Within DFT (r2SCAN), W3IrB3 [Cmcm] is found to have a Fermi-level DOS including spin-orbit effects of 0.43 per eV per atom and an atomization energy per atom with SOC of 7.13 eV atom⁻¹.

Within DFT (r2SCAN), CaMg4 [Immm, orthorhombic] is found to have an elastic tensor component C11 of 48.8 GPa, an elastic tensor component C12 of 19.3 GPa, an elastic tensor component C13 of 15.1 GPa, an elastic tensor component C22 of 67.0 GPa, an elastic tensor component C23 of 17.2 GPa and an elastic tensor component C33 of 75.0 GPa.

PdPt4Ag4 [I4/mmm] was studied in DFT (r2SCAN), where its elastic tensor component C11 equals 251 GPa, its elastic tensor component C12 equals 106 GPa, its elastic tensor component C13 equals 146 GPa, its elastic tensor component C33 equals 215 GPa, its elastic tensor component C44 equals 73.0 GPa and its elastic tensor component C66 equals 26.1 GPa.

Within r2SCAN + spin-orbit coupling, Rh(SH)S [R3m, rhombohedral] is found to have a valence-band spin splitting Δv of 18 meV and a conduction-band spin splitting Δc of 8 meV.